Relaxed structures from a DFT study of the reaction RuF5* + H* → RuF4* + HF* on Al-terminated RuAl(100) precovered with 14.9 H per nm²

They can include metastable forms and reference structures, such as a clean host or a free molecule. Learned potentials proposed many of the starting structures, and made any amorphous part.

A slab (Al48H16Ru36), relaxed in rev-vdW-DF2 with the first 48 atoms held:
100
Lattice="10.7907 0 0 -4.1503 9.9606 0 0 0 25" pbc="T T F"
Al 0 0 6
Al 4.15 0.83 6
Al 8.3 1.66 6
Al 1.66 2.49 6
Al 5.81 3.32 6
Al -0.83 4.15 6
Al 3.32 4.98 6
Al 7.471 5.81 6
Al 0.83 6.64 6
Al 4.98 7.471 6
Al -1.66 8.3 6
Al 2.49 9.131 6
Ru 2.075 0.415 7.496
Ru 6.225 1.245 7.496
Ru -0.415 2.075 7.496
Ru 3.735 2.905 7.496
Ru 7.886 3.735 7.496
Ru 1.245 4.565 7.496
Ru 5.395 5.395 7.496
Ru -1.245 6.225 7.496
Ru 2.905 7.056 7.496
Ru 7.055 7.886 7.496
Ru 0.415 8.716 7.496
Ru 4.565 9.546 7.496
Al 0 0 8.993
Al 4.15 0.83 8.993
Al 8.3 1.66 8.993
Al 1.66 2.49 8.993
Al 5.81 3.32 8.993
Al -0.83 4.15 8.993
Al 3.32 4.98 8.993
Al 7.471 5.81 8.993
Al 0.83 6.64 8.993
Al 4.98 7.471 8.993
Al -1.66 8.3 8.993
Al 2.49 9.131 8.993
Ru 2.075 0.415 10.489
Ru 6.225 1.245 10.489
Ru -0.415 2.075 10.489
Ru 3.735 2.905 10.489
Ru 7.886 3.735 10.489
Ru 1.245 4.565 10.489
Ru 5.395 5.395 10.489
Ru -1.245 6.225 10.489
Ru 2.905 7.056 10.489
Ru 7.055 7.886 10.489
Ru 0.415 8.716 10.489
Ru 4.565 9.546 10.489
Al 4.145 0.83 11.918
Al 5.81 3.3 11.921
Al 3.297 4.979 11.918
Al 7.479 5.823 11.916
Al 0.827 6.628 11.913
Al 4.984 7.503 11.924
Al 10.777 0.009 11.988
Al 8.321 1.642 11.971
Al 1.649 2.477 11.98
Al -0.806 4.14 11.967
Al -1.662 8.307 11.964
Al 2.497 9.141 11.963
Ru 7.914 3.723 13.434
Ru 5.382 5.41 13.438
Ru 3.743 2.898 13.548
Ru -1.254 6.225 13.515
Ru 2.883 7.079 13.54
Ru 0.416 8.708 13.52
Ru 2.053 0.407 13.556
Ru 6.235 1.236 13.552
Ru -0.413 2.08 13.591
Ru 1.246 4.544 13.571
Ru 7.082 7.889 13.556
Ru 4.553 9.561 13.579
Al 4.139 0.812 14.658
Al 5.91 3.4 14.683
Al 3.382 4.991 14.684
Al 7.44 5.709 14.692
Al 0.797 6.626 14.666
Al 5.003 7.436 14.683
Al 10.767 0.005 14.997
Al 8.285 1.744 14.997
Al 1.645 2.488 14.998
Al -0.918 4.137 14.989
Al -1.666 8.297 14.969
Al 2.502 9.154 14.988
H 2.068 0.41 15.234
H 6.16 1.245 15.237
H 3.803 2.825 15.237
H -1.212 6.25 15.197
H 2.793 7.045 15.234
H 7.089 7.864 15.235
H 0.428 8.684 15.205
H -0.394 2.058 15.259
H 1.25 4.614 15.258
H 4.549 9.583 15.251
H 8.214 1.718 16.594
H 1.779 2.506 16.594
H -0.852 4.274 16.584
H -1.569 8.254 16.569
H 2.415 9.073 16.588
H 6.624 9.881 16.593
